First-principles data

Calculations on a complex of Cd on the Ga site and Zn on the Ga site in GaN (overall spin moment 1 μB when the defect charge is -1, 0 μB when it is -2, metastable arrangement when it is -2) with r2SCAN meta-GGA (remark: the pair isn't bound at some charges; such values missed their lab check) yield a photoluminescence linewidth at 0 K for recombination of a conduction-band electron with the defect in charge state -1 of 0.34 eV and an emission bandwidth at 0 K for hole capture by a center of charge -2 of 0.31 eV.
Calculations on a (001) superlattice of anatase TiO2 and SiO2 (1 and 1 cation planes in turn, stress-free, space group I-4m2, the ideal anatase cell's axes a ≤ b) with r2SCAN+rVV10 (remark: this method missed its lab check) yield a soft-mode dielectric strength normalised to the sum over all polar phonons (E ∥ a) of 0.55 and a b-axis soft-mode contribution normalized to the b-axis ionic dielectric constant of 0.55.
Calculations on WF₆ adsorbed on AlN(0001) with 3/4 ML F (three F per four top Al atoms) (molecular adsorbate, areal density 1.00 nm⁻²) with HSE06-D3//r2SCAN+rVV10 (remark: not checked against measurements; the slab has an unscreened polarization field; a bond of the surface opens) yield an energy of adsorption, negative when adsorption is favorable of -2.22 eV.
With r2SCAN meta-GGA, we obtain for an O atom (bonded to 1 Ga and 2 Zn; to 1 In, 1 Ga and 2 Zn without the defect; 2.86 Å from the defect) at an O vacancy holding one H (charge -1; as H on metal; the missing O was bonded to 1 In, 1 Ga and 1 Zn; nearest metals Zn at 1.7 Å, In at 1.9 Å, Ga at 2.3 Å, Ga at 2.6 Å and Ga at 3.1 Å) in a-InGaZnO₄ (remark: not checked against measurements; a learned potential made the glass; it may ionize in a larger cell; metals trap two of the electrons, and in HSE06 such forms are almost never as stable as charge +1; without the cell's charged background, about 0.2 eV higher per unit of positive charge; with the core hole its sign may differ) an initial-state chemical shift of the O 1s binding energy from its mean in the defect-free film of -0.36 eV and a defect-induced initial-state shift in the O 1s binding energy of the same atom of -0.29 eV.